Relaxed structures from a DFT study of these cases:
- a Si dangling bond (backed by two N and one O) with added O near the interface of Si2N2O on Si(001)
- a Si dangling bond (backed by two N and one O) near the interface of Si2N2O on Si(001)

They can include metastable forms and reference structures, such as a clean host or a free molecule. Learned potentials proposed many of the starting structures, and made any amorphous part.

A periodic cell (H7N50O26Si161, net moment 1 μB), relaxed in r2SCAN:
244
Lattice="11.5491 0 0 0 11.5491 0 -0.0578 0.2343 28.0609" pbc="T T T"
O 7.32 7.465 0.085
N 11.284 0.252 0.199
N 3.478 3.37 0.408
Si 9.485 3.925 0.696
Si 6.502 11.479 0.69
Si 5.836 7.673 0.783
Si 1.346 0.379 0.885
Si 5.077 3.725 0.944
Si 1.352 7.806 0.88
Si 9.665 0.107 0.986
Si 10.464 7.83 0.986
Si 2.037 4.061 1.142
Si 1.876 9.84 2.034
Si 5.785 1.823 2.122
Si 9.612 5.886 2.067
Si 5.926 9.642 2.102
Si 9.494 2.083 2.247
Si 5.548 5.76 2.156
Si 9.737 9.685 2.258
Si 1.649 2.122 2.422
Si 1.898 6.021 2.358
Si 7.618 5.843 3.414
Si 3.87 9.77 3.376
Si 3.782 1.928 3.488
Si 7.601 2.003 3.592
Si 11.454 5.803 3.591
Si 7.76 9.625 3.562
Si 0.076 9.765 3.613
Si 11.332 2.054 3.737
Si 3.804 5.95 3.678
Si 7.68 0.041 4.908
Si 3.812 0.057 4.888
Si 3.814 3.901 4.864
Si 7.645 3.966 4.881
Si 7.668 7.713 4.908
Si 11.518 7.783 4.92
Si 3.845 7.91 4.916
Si 11.495 0.09 5.013
Si 11.459 3.968 5.04
Si 5.726 3.952 6.242
Si 1.911 0.082 6.295
Si 5.742 0.072 6.254
Si 9.561 0.056 6.331
Si 1.911 3.907 6.265
Si 9.521 3.953 6.322
Si 1.908 7.796 6.273
Si 5.753 7.814 6.292
Si 9.588 7.764 6.294
Si 1.911 2.008 7.647
Si 5.749 2.022 7.603
Si 1.925 5.838 7.612
Si 5.722 5.854 7.632
Si 9.567 2.01 7.655
Si 9.576 5.853 7.684
Si 1.888 9.709 7.656
Si 5.753 9.733 7.66
Si 9.566 9.688 7.684
Si 3.839 2.032 8.988
Si 7.646 2.016 9.005
Si 11.518 2.011 8.988
Si -0.001 5.807 8.979
Si 3.814 5.825 9.011
Si 7.639 5.84 9.02
Si 3.822 9.723 9.016
Si 11.52 9.699 9.019
Si 7.648 9.729 9.05
Si 0.001 7.729 10.319
Si 3.823 7.763 10.329
Si -0.022 0.104 10.358
Si 3.833 0.133 10.359
Si 7.654 0.127 10.399
Si -0.011 3.905 10.393
Si 3.812 3.91 10.412
Si 7.654 3.909 10.405
Si 7.641 7.771 10.352
Si 9.61 7.729 11.632
Si 9.609 0.112 11.72
Si 1.912 0.172 11.717
Si 5.721 7.728 11.706
Si 1.916 7.761 11.692
Si 5.725 0.135 11.767
Si 1.891 3.902 11.81
Si 5.731 3.885 11.787
Si 9.606 3.895 11.753
Si 1.91 9.747 12.944
Si 9.623 9.659 12.936
Si 9.571 5.858 13.049
Si 5.702 9.683 12.98
Si 5.75 5.817 13.11
Si 1.928 5.87 13.112
Si 9.653 1.987 13.17
Si 1.895 2.002 13.259
Si 5.722 2.013 13.251
Si 7.675 9.55 14.209
Si 3.779 9.698 14.333
Si 0.002 9.825 14.268
Si 11.492 5.981 14.377
Si 7.736 1.944 14.528
Si 3.861 5.794 14.512
Si 7.679 5.776 14.467
Si 3.798 1.992 14.713
Si 11.517 2.04 14.68
Si 11.515 7.988 15.643
Si 7.668 11.376 15.598
Si 7.593 7.75 15.726
Si 3.783 7.8 15.709
Si 0.009 4.182 15.839
Si 7.829 3.893 15.905
Si 3.813 11.441 15.902
Si 11.438 11.495 15.921
Si 3.838 4 16.102
Si 9.553 8.221 16.898
Si 5.86 10.697 16.908
Si 1.846 7.851 17.054
Si 5.65 8.169 17.069
Si 1.827 11.105 17.238
Si 9.381 11.12 17.182
Si 5.936 3.663 17.271
Si 9.748 4.418 17.314
Si 1.812 4.635 17.32
N 1.888 9.433 17.925
O 9.335 0.996 18.028
N 1.682 6.295 17.998
N 9.102 9.584 18.041
N 6.157 2.193 18.285
H 10.076 3.345 18.273
O 5.325 7.239 18.417
O 1.511 3.5 18.472
Si 9.767 6.578 18.452
N 1.951 0.669 18.562
Si 6.218 0.497 18.746
N 6.357 4.685 18.658
N 8.256 7.15 19.072
Si 1.738 2.203 19.421
Si 5.513 5.964 19.438
Si 8.921 1.419 19.537
Si 8.291 8.843 19.48
Si 3.356 0.342 19.65
Si 6.709 3.255 19.551
N 11.019 7.043 19.613
Si 1.673 9.432 19.639
N 4.91 11.231 19.594
Si 1.113 6.544 19.666
N 7.55 0.45 19.892
N 3.4 2.046 19.928
H 7.91 6.667 19.897
O 6.804 9.367 19.917
N 8.313 2.985 20.014
N 4.113 5.125 19.989
O 0.098 9.643 20.005
N 2.114 7.887 20.29
O 10.18 1.065 20.483
N 2.606 10.577 20.491
Si 4.131 3.4 20.661
Si 10.846 8.4 20.698
N 1.328 5.309 20.771
O 6.271 6.476 20.836
Si 5.513 10.011 20.758
N 0.804 2.492 20.894
O 5.731 3.118 20.857
N 9.225 8.781 20.932
Si 2.991 5.461 21.236
N 4.716 8.592 21.443
Si 7.519 0.311 21.617
Si 10.956 1.873 21.684
Si 8.537 3.202 21.741
Si 1.315 3.884 21.768
N 3.042 3.862 21.849
Si 3.049 8.136 21.782
O 10.144 3.327 21.887
N 6.051 11.116 21.998
Si 5.89 7.447 22.116
Si 2.406 10.829 22.149
H 7.831 4.406 22.165
O 11.501 8.16 22.16
O 1.151 0.211 22.41
N 8.713 10.938 22.365
N 8.057 1.729 22.525
N 3.042 6.586 22.502
Si 8.678 9.266 22.489
N 7.159 8.459 22.743
O 3.663 11.648 22.676
N 2.459 9.294 22.874
Si 5.143 0.295 23.232
N 10.788 1.22 23.303
N 5.21 2.006 23.409
H 6.099 2.487 23.403
N 0.82 4.231 23.447
Si 9.157 0.663 23.45
N 5.363 6.393 23.471
H 6.769 8.832 23.611
Si 11.066 8.032 23.719
O 7.927 6.03 23.857
N 10.513 6.448 23.888
N 9.718 9.089 23.923
Si 0.959 0.818 24.02
N 2.289 2.049 24.006
Si 3.754 5.971 23.987
Si 3.92 2.597 24.32
N 3.513 4.305 24.403
Si 11.318 5.075 24.428
Si 2.044 9.438 24.521
Si 1.92 3.595 24.622
Si 6.511 5.971 24.613
O 1.466 10.901 24.659
Si 9.2 5.909 24.801
N 0.836 8.221 24.807
N 5.364 11.342 24.848
N 8.477 11.527 24.937
N 9.863 4.321 25.007
H 5.087 10.417 25.154
O 6.518 4.479 25.252
Si 9.253 10.037 25.293
N 3.181 6.805 25.401
O 0.476 1.221 25.591
O 3.29 9.377 25.633
O 6.453 7.149 25.749
N 0.568 5.614 25.909
Si 1.474 7.015 25.856
N 4.153 2.12 26.021
Si 5.384 0.967 26.098
N 6.828 1.944 26.185
O 8.92 6.658 26.225
O 8.178 9.186 26.187
O 10.504 10.574 26.208
N 1.712 3.385 26.337
Si 8.196 0.942 26.385
N 9.675 1.742 26.416
Si 9.723 3.427 26.443
Si 10.96 0.587 26.553
Si 6.847 3.622 26.614
Si 7.726 7.698 26.596
Si 3.491 8.044 26.571
Si 2.942 2.496 27.151
Si 0.773 4.474 27.238
N 8.343 3.928 27.368
N 1.96 7.738 27.366
O 5.403 11.64 27.488
O 5.765 4.239 27.608
O 4.692 8.162 27.63
H 10.001 8.203 27.637
N 10.779 3.958 27.687
O 2.373 1.086 27.804
N 8.092 0.246 28.039

A periodic cell (H7N50O26Si161, charge -1), relaxed in r2SCAN:
244
Lattice="11.5491 0 0 0 11.5491 0 -0.0578 0.2343 28.0609" pbc="T T T"
O 7.328 7.456 0.09
N 11.293 0.243 0.202
N 3.489 3.36 0.412
Si 9.494 3.915 0.708
Si 6.509 11.47 0.7
Si 5.844 7.664 0.795
Si 1.355 0.369 0.893
Si 5.089 3.718 0.949
Si 1.36 7.798 0.891
Si 9.672 0.098 0.995
Si 10.475 7.82 0.993
Si 2.047 4.049 1.152
Si 1.884 9.834 2.033
Si 5.797 1.815 2.119
Si 9.62 5.877 2.07
Si 5.937 9.634 2.105
Si 9.502 2.07 2.25
Si 5.554 5.751 2.159
Si 9.744 9.677 2.261
Si 1.654 2.109 2.422
Si 1.907 6.011 2.361
Si 7.626 5.834 3.421
Si 3.878 9.76 3.382
Si 3.79 1.924 3.49
Si 7.609 1.997 3.596
Si 11.463 5.793 3.597
Si 7.77 9.614 3.569
Si 0.084 9.755 3.617
Si 11.338 2.048 3.743
Si 3.811 5.943 3.685
Si 3.819 0.05 4.886
Si 3.823 3.892 4.864
Si 7.654 3.955 4.883
Si 7.675 7.704 4.913
Si 11.526 7.775 4.922
Si 3.854 7.903 4.92
Si 7.688 11.583 4.908
Si 11.502 0.082 5.013
Si 11.465 3.957 5.043
Si 5.733 3.946 6.245
Si 1.917 0.074 6.296
Si 5.749 0.063 6.256
Si 1.919 3.901 6.266
Si 9.529 3.948 6.328
Si 1.916 7.788 6.278
Si 5.761 7.805 6.3
Si 9.597 7.754 6.3
Si 9.569 11.596 6.334
Si 1.919 2.002 7.648
Si 5.757 2.015 7.603
Si 1.935 5.828 7.615
Si 5.73 5.845 7.639
Si 9.575 2.002 7.657
Si 9.583 5.844 7.691
Si 1.894 9.702 7.659
Si 5.759 9.726 7.664
Si 9.572 9.679 7.688
Si 3.845 2.025 8.99
Si 7.654 2.008 9.008
Si 11.526 2.003 8.991
Si 0.009 5.8 8.985
Si 3.82 5.818 9.017
Si 7.646 5.834 9.027
Si 3.828 9.715 9.022
Si 11.528 9.691 9.025
Si 7.655 9.721 9.056
Si 0.009 7.72 10.326
Si 3.829 7.755 10.336
Si -0.015 0.096 10.364
Si 3.84 0.128 10.365
Si 7.661 0.12 10.405
Si -0.002 3.897 10.399
Si 3.821 3.903 10.418
Si 7.662 3.9 10.41
Si 7.646 7.763 10.36
Si 9.616 7.723 11.637
Si 9.616 0.104 11.726
Si 1.919 0.163 11.725
Si 5.726 7.723 11.713
Si 1.924 7.754 11.701
Si 5.731 0.127 11.773
Si 1.9 3.893 11.818
Si 5.739 3.877 11.793
Si 9.613 3.887 11.76
Si 9.631 9.652 12.944
Si 1.917 9.739 12.957
Si 5.708 9.676 12.988
Si 5.756 5.809 13.117
Si 1.935 5.863 13.122
Si 9.579 5.851 13.056
Si 9.662 1.978 13.178
Si 1.903 1.992 13.269
Si 5.73 2.006 13.259
Si 7.68 9.546 14.211
Si 3.789 9.691 14.342
Si 0.007 9.816 14.275
Si 11.499 5.974 14.384
Si 7.744 1.936 14.534
Si 3.87 5.785 14.52
Si 7.686 5.771 14.472
Si -0.025 2.03 14.688
Si 3.807 1.981 14.72
Si 7.68 11.367 15.607
Si 7.603 7.747 15.731
Si 3.792 7.792 15.719
Si -0.022 7.98 15.653
Si 0.019 4.174 15.847
Si 7.838 3.886 15.91
Si 3.82 11.432 15.914
Si 11.449 11.483 15.934
Si 3.845 3.991 16.111
Si 9.562 8.212 16.904
Si 5.871 10.689 16.913
Si 1.855 7.843 17.059
Si 5.661 8.164 17.073
Si 1.839 11.097 17.242
Si 9.389 11.112 17.184
Si 5.945 3.657 17.273
Si 9.756 4.41 17.318
Si 1.82 4.624 17.324
N 1.901 9.424 17.936
O 9.345 0.988 18.037
N 1.691 6.284 18.007
N 9.113 9.577 18.052
N 6.164 2.186 18.292
H 10.08 3.338 18.279
O 5.336 7.234 18.426
O 1.517 3.491 18.482
Si 9.776 6.571 18.455
N 1.959 0.661 18.572
Si 6.225 0.488 18.749
N 6.365 4.678 18.666
N 8.266 7.142 19.082
Si 1.746 2.193 19.428
Si 5.523 5.957 19.442
Si 8.928 1.411 19.542
Si 8.303 8.836 19.484
Si 6.716 3.248 19.556
N 11.028 7.034 19.621
Si 1.684 9.422 19.644
N 4.919 11.225 19.604
Si 3.364 0.334 19.657
Si 1.122 6.534 19.67
N 7.558 0.443 19.899
N 3.408 2.038 19.938
H 7.922 6.66 19.908
O 6.815 9.36 19.929
N 8.319 2.977 20.022
N 4.123 5.119 19.997
O 0.11 9.635 20.016
N 2.123 7.878 20.299
O 10.186 1.059 20.492
N 2.616 10.567 20.5
Si 4.14 3.393 20.667
Si 10.856 8.391 20.705
N 1.336 5.301 20.779
O 6.28 6.468 20.844
Si 5.522 10.004 20.765
N 0.812 2.484 20.903
O 5.739 3.111 20.864
N 9.236 8.773 20.939
Si 2.999 5.454 21.242
N 4.725 8.585 21.451
Si 7.528 0.304 21.623
Si 10.963 1.867 21.691
Si 8.543 3.193 21.746
Si 1.324 3.877 21.775
Si 3.058 8.128 21.789
O 10.15 3.321 21.894
N 3.05 3.855 21.856
N 6.06 11.108 22.006
Si 5.899 7.44 22.123
H 7.838 4.397 22.171
O -0.039 8.15 22.168
Si 2.415 10.82 22.157
O 1.159 0.2 22.419
N 8.722 10.93 22.371
N 8.064 1.721 22.532
N 3.052 6.577 22.509
Si 8.688 9.259 22.494
O 3.671 11.64 22.683
N 7.168 8.451 22.75
N 2.469 9.285 22.882
Si 5.151 0.288 23.239
N 10.796 1.212 23.309
N 5.217 1.999 23.413
H 6.107 2.478 23.416
Si 9.164 0.655 23.458
N 0.829 4.223 23.455
N 5.372 6.384 23.478
H 6.777 8.827 23.616
Si 11.075 8.024 23.726
O 7.937 6.023 23.862
N 10.522 6.441 23.895
N 9.727 9.081 23.928
Si 0.969 0.81 24.027
N 2.297 2.042 24.011
Si 3.763 5.962 23.995
Si 3.928 2.588 24.328
N 3.522 4.297 24.409
Si 11.328 5.067 24.437
Si 2.054 9.429 24.53
Si 1.928 3.587 24.631
Si 6.521 5.962 24.619
O 1.481 10.893 24.667
Si 9.209 5.9 24.808
N 0.845 8.213 24.814
N 5.371 11.335 24.855
N 8.482 11.519 24.942
N 9.872 4.313 25.013
H 5.09 10.412 25.16
O 6.529 4.468 25.255
Si 9.261 10.03 25.298
N 3.19 6.797 25.407
O 0.483 1.211 25.595
O 3.301 9.367 25.64
O 6.464 7.14 25.755
N 0.579 5.605 25.916
Si 1.484 7.007 25.865
N 4.161 2.111 26.027
Si 5.393 0.959 26.107
N 6.836 1.936 26.189
O 8.929 6.649 26.23
O 8.186 9.175 26.188
O 10.514 10.566 26.206
N 1.72 3.376 26.343
Si 8.204 0.933 26.396
N 9.683 1.734 26.415
Si 9.731 3.419 26.451
Si 10.969 0.58 26.562
Si 6.856 3.614 26.621
Si 7.735 7.69 26.604
Si 3.5 8.034 26.58
Si 2.95 2.487 27.161
Si 0.783 4.464 27.249
N 8.351 3.919 27.373
N 1.969 7.729 27.372
O 5.411 11.628 27.492
O 5.771 4.236 27.608
O 4.703 8.152 27.635
H 10.012 8.195 27.643
N 10.787 3.951 27.692
O 2.379 1.074 27.804
N 8.099 0.236 28.04

A periodic cell (H7N50O26Si161, charge -1), relaxed in HSE06:
244
Lattice="11.5491 0 0 0 11.5491 0 -0.0578 0.2343 28.0609" pbc="T T T"
O 7.306 7.474 0.071
N 11.285 0.249 0.188
N 3.484 3.363 0.407
Si 9.496 3.926 0.707
Si 6.507 11.494 0.692
Si 5.827 7.675 0.78
Si 1.343 0.378 0.882
Si 1.348 7.803 0.881
Si 9.667 0.113 0.98
Si 5.078 3.72 0.957
Si 10.463 7.828 1.003
Si 2.044 4.054 1.142
Si 1.868 9.841 2.026
Si 5.79 1.823 2.127
Si 9.612 5.884 2.076
Si 5.926 9.649 2.09
Si 9.499 2.079 2.244
Si 5.543 5.763 2.155
Si 9.735 9.695 2.256
Si 1.646 2.116 2.413
Si 1.899 6.018 2.352
Si 7.614 5.844 3.418
Si 3.867 9.772 3.37
Si 3.779 1.931 3.485
Si 7.606 2.008 3.596
Si 11.457 5.8 3.593
Si 7.757 9.625 3.559
Si 0.074 9.765 3.612
Si 11.332 2.058 3.738
Si 3.8 5.955 3.68
Si 7.678 0.042 4.902
Si 3.807 0.058 4.881
Si 3.814 3.902 4.855
Si 7.646 3.967 4.88
Si 7.664 7.716 4.905
Si 11.516 7.784 4.913
Si 3.843 7.916 4.911
Si 11.493 0.091 5.007
Si 11.458 3.966 5.039
Si 5.739 0.072 6.247
Si 5.723 3.955 6.238
Si 1.907 0.083 6.291
Si 9.56 0.056 6.326
Si 1.912 3.91 6.26
Si 9.521 3.959 6.322
Si 1.905 7.799 6.27
Si 5.75 7.816 6.291
Si 9.586 7.764 6.291
Si 1.909 2.011 7.641
Si 5.746 2.024 7.595
Si 9.565 2.012 7.649
Si 1.925 5.838 7.606
Si 5.719 5.855 7.629
Si 9.573 5.855 7.684
Si 1.883 9.711 7.652
Si 5.748 9.736 7.656
Si 9.563 9.688 7.68
Si 3.835 2.034 8.983
Si 7.643 2.017 8.999
Si 11.515 2.012 8.983
Si -0.001 5.809 8.976
Si 3.81 5.828 9.008
Si 7.635 5.844 9.018
Si 3.817 9.725 9.013
Si 7.644 9.731 9.047
Si 11.517 9.7 9.017
Si -0.001 7.729 10.317
Si 3.817 7.765 10.325
Si 3.829 0.137 10.356
Si 7.65 0.13 10.396
Si 11.523 0.106 10.355
Si -0.014 3.906 10.39
Si 3.809 3.912 10.409
Si 7.651 3.91 10.4
Si 7.635 7.773 10.35
Si 9.606 7.732 11.626
Si 9.604 0.113 11.716
Si 1.907 0.172 11.715
Si 5.714 7.735 11.701
Si 1.913 7.762 11.691
Si 5.72 0.138 11.763
Si 1.888 3.901 11.809
Si 5.727 3.887 11.782
Si 9.602 3.896 11.75
Si 1.907 9.748 12.946
Si 9.621 9.66 12.934
Si 9.568 5.861 13.045
Si 5.696 9.687 12.978
Si 5.742 5.822 13.102
Si 1.923 5.872 13.112
Si 5.717 2.016 13.248
Si 9.65 1.986 13.168
Si 1.89 2 13.258
Si 7.669 9.557 14.197
Si 3.777 9.698 14.331
Si -0.003 9.825 14.264
Si 11.486 5.985 14.374
Si 7.73 1.948 14.521
Si 3.858 5.794 14.507
Si 7.67 5.785 14.455
Si 3.794 1.987 14.708
Si 11.511 2.037 14.678
Si 11.514 7.992 15.644
Si 7.666 11.376 15.594
Si 3.777 7.801 15.709
Si 7.591 7.76 15.716
Si 0.005 4.183 15.836
Si 7.819 3.902 15.891
Si 3.807 11.436 15.904
Si 11.438 11.489 15.926
Si 3.832 3.998 16.094
Si 9.545 8.23 16.894
Si 5.859 10.692 16.902
Si 1.841 7.85 17.052
Si 5.651 8.168 17.057
Si 1.83 11.099 17.239
Si 9.375 11.122 17.171
Si 5.932 3.658 17.263
Si 9.733 4.431 17.294
Si 1.808 4.63 17.312
N 1.89 9.429 17.929
O 9.331 0.99 18.031
N 1.678 6.29 17.995
N 9.101 9.59 18.035
N 6.152 2.19 18.279
H 10.032 3.358 18.259
Si 9.764 6.589 18.441
O 5.333 7.228 18.402
O 1.514 3.488 18.461
N 1.956 0.661 18.569
Si 6.213 0.494 18.74
N 6.35 4.675 18.654
N 8.257 7.16 19.068
Si 1.742 2.2 19.418
Si 5.511 5.958 19.427
Si 8.913 1.415 19.534
Si 6.702 3.247 19.545
Si 8.295 8.852 19.469
N 11.019 7.041 19.606
Si 1.679 9.426 19.638
N 4.909 11.231 19.593
Si 3.355 0.337 19.651
Si 1.112 6.541 19.657
N 7.54 0.454 19.891
N 3.397 2.041 19.932
H 7.901 6.679 19.887
O 6.809 9.376 19.918
N 8.307 2.981 20.008
N 4.112 5.119 19.983
O 0.109 9.636 20.014
N 2.115 7.878 20.286
O 10.171 1.068 20.48
N 2.618 10.566 20.497
Si 4.128 3.402 20.653
Si 10.847 8.394 20.692
O 5.725 3.116 20.85
N 1.33 5.308 20.766
O 6.262 6.475 20.826
Si 5.516 10.017 20.756
N 0.801 2.495 20.887
N 9.23 8.791 20.921
Si 2.989 5.463 21.225
N 4.719 8.595 21.438
Si 7.516 0.312 21.613
Si 10.954 1.872 21.676
Si 8.536 3.193 21.729
Si 1.315 3.884 21.764
N 3.04 3.865 21.843
Si 3.054 8.137 21.77
O 10.141 3.322 21.879
N 6.048 11.12 21.999
Si 5.887 7.445 22.106
H 7.833 4.397 22.158
O 11.487 8.144 22.157
Si 2.407 10.823 22.154
O 1.163 0.221 22.398
N 8.706 10.936 22.363
N 8.059 1.725 22.519
N 3.058 6.586 22.488
Si 8.677 9.265 22.477
N 7.162 8.45 22.731
O 3.664 11.627 22.699
N 2.452 9.283 22.867
Si 5.144 0.294 23.24
N 10.791 1.212 23.288
Si 9.159 0.661 23.442
N 5.205 2.004 23.41
H 6.092 2.484 23.398
N 0.816 4.233 23.443
N 5.365 6.395 23.469
H 6.783 8.805 23.607
Si 11.059 8.031 23.716
O 7.93 6.018 23.858
N 10.51 6.45 23.902
N 9.714 9.092 23.913
Si 0.96 0.818 24.007
N 2.285 2.055 24.001
Si 3.754 5.971 23.979
Si 3.914 2.597 24.319
N 3.508 4.307 24.395
Si 11.319 5.076 24.432
Si 2.041 9.43 24.515
Si 1.917 3.599 24.621
Si 6.514 5.984 24.614
O 1.469 10.896 24.633
Si 9.198 5.906 24.809
N 0.829 8.22 24.802
N 5.375 11.351 24.856
N 8.484 11.54 24.933
N 9.868 4.326 25.016
H 5.078 10.436 25.168
O 6.518 4.505 25.279
Si 9.255 10.046 25.283
N 3.176 6.811 25.388
O 0.474 1.207 25.575
O 3.282 9.374 25.628
O 6.461 7.179 25.727
Si 1.473 7.015 25.85
N 0.582 5.604 25.903
N 4.152 2.127 26.016
Si 5.394 0.986 26.096
N 6.838 1.959 26.179
O 8.909 6.66 26.225
O 8.19 9.191 26.18
O 10.505 10.578 26.193
N 1.712 3.379 26.333
Si 8.203 0.952 26.388
N 9.683 1.749 26.411
Si 10.961 0.587 26.548
Si 9.73 3.432 26.453
Si 6.857 3.631 26.626
Si 7.726 7.711 26.59
Si 3.481 8.043 26.567
Si 2.941 2.495 27.153
Si 0.781 4.469 27.238
N 8.355 3.929 27.377
N 1.953 7.735 27.36
O 5.411 11.667 27.488
O 5.78 4.231 27.63
O 4.68 8.15 27.626
N 10.786 3.966 27.69
H 9.993 8.191 27.655
O 2.369 1.086 27.799
N 8.094 0.258 28.032
